Fe3Pt4Cu (P4/mmm), Mn substituting for Fe (site 2 of 2), 16.7% Mn
functional: LDA
density of electronic states g(E) within roughly 0.4 eV on either side of the Fermi level: 0.953 states/eV per atom
near-E_F spin polarization: -4.47 %
total magnetization of the cell: 18.19 Bohr magnetons
max. atomic spin moment m_s: 2.702 Bohr magnetons

orthorhombic In2AlN2As (Imm2), Ge(In) defect, 1 in 10
functional: HSE06
density of electronic states g(E) within roughly 0.4 eV on either side of the Fermi level: 0.097 states/eV per atom

monoclinic Ba2CaIn2Sb4 (C2/m), Va(Ba)^0 defect, 36-atom cell
functional: MS1
density of electronic states g(E) within roughly 0.4 eV on either side of the Fermi level: 0.193 states/eV per atom

hexagonal CaIn3 (P63/mmc), Sc(Ca) defect, 1 in 6
functional: r²SCAN+SOC
density of electronic states g(E) within roughly 0.4 eV on either side of the Fermi level: 0.460 states/eV per atom

trigonal SnSiGe2 (P3m1), Ge(Si)^0 defect (next to 1 Ge and 3 Si), 32-atom cell
functional: LDA
remark: doubtful
density of electronic states g(E) within roughly 0.4 eV on either side of the Fermi level: 0.146 states/eV per atom

monoclinic TaNb3Ni2Si4 (Cm)
functional: PBEsol
density of electronic states g(E) within roughly 0.4 eV on either side of the Fermi level: 0.335 states/eV per atom
shear modulus (VRH average): 135.4 GPa
VRH-averaged elastic modulus E: 336.8 GPa
highest phonon frequency at q = 0 for the cell used in the calculation: 502.0 1/cm
mixing enthalpy with respect to Immm Nb2NiSi2 and Immm Ta2NiSi2: -1.267 meV/atom
ν (Hill average): 0.244

SrCa2Zn2 (P4/mbm), Ga substituting for Zn, 1 in 12
functional: r²SCAN+D4
density of electronic states g(E) within roughly 0.4 eV on either side of the Fermi level: 0.737 states/eV per atom

tetragonal PtGaSi (P4/nmm), Va(Si)^0 defect, 24-atom cell
functional: r²SCAN+rVV10+SOC
density of electronic states g(E) within roughly 0.4 eV on either side of the Fermi level: 0.355 states/eV per atom

tetragonal NiAl2 (I4/mmm), In(Al) defect (10-fold site), 1 in 20
functional: HSE12
density of electronic states g(E) within roughly 0.4 eV on either side of the Fermi level: 0.278 states/eV per atom

tetragonal FeRh4AuGa2 (P4/mmm), Va(Au)^0 defect, 32-atom cell
functional: HSE06
density of electronic states g(E) within roughly 0.4 eV on either side of the Fermi level: 0.350 states/eV per atom
near-E_F spin polarization: -18.50 %
total magnetization of the cell: 21.68 Bohr magnetons
max. atomic spin moment m_s: 3.640 Bohr magnetons

monoclinic Hf3Nb4C2N5 (Cm), Va(Hf)^0 defect (site 2 of 3), 42-atom cell
functional: r²SCAN+SOC
density of electronic states g(E) within roughly 0.4 eV on either side of the Fermi level: 0.297 states/eV per atom

monoclinic Mg4Co (C2/c)
functional: HSEsol
remark: doubtful: the run may have ended in a false, metastable or unconverged electronic or spin state
density of electronic states g(E) within roughly 0.4 eV on either side of the Fermi level: 0.336 states/eV per atom
near-E_F spin polarization: -15.35 %
max. atomic spin moment m_s: 1.605 Bohr magnetons

orthorhombic Sr5Au2Ag (Fmmm), Cu(Au) defect (site 2 of 2), 1 in 8
functional: HSE03
density of electronic states g(E) within roughly 0.4 eV on either side of the Fermi level: 0.569 states/eV per atom

cubic Cr4AgZnTe8 (F-43m)
functional: WC
density of electronic states g(E) within roughly 0.4 eV on either side of the Fermi level: 0.298 states/eV per atom
near-E_F spin polarization: 40.55 %
max. atomic spin moment m_s: 3.318 Bohr magnetons

orthorhombic PdAg2 (Pnma), Va(Ag)^0 defect (site 2 of 2), 36-atom cell
functional: HSE12s
density of electronic states g(E) within roughly 0.4 eV on either side of the Fermi level: 0.252 states/eV per atom

cubic Ca6Mg2N (Fm-3m)
functional: r²SCAN+D4
density of electronic states g(E) within roughly 0.4 eV on either side of the Fermi level: 0.751 states/eV per atom